orthorhombic Ga3LaSrO7 (Cmm2)
functional: r²SCAN+U, at the ground state's structure
estimated depth of Ce³⁺'s 5d level below the conduction band: -0.35 eV

orthorhombic Ga3LaBaO7 (Cmm2)
functional: r²SCAN+U, at the ground state's structure
estimated depth of Ce³⁺'s 5d level below the conduction band: -0.45 eV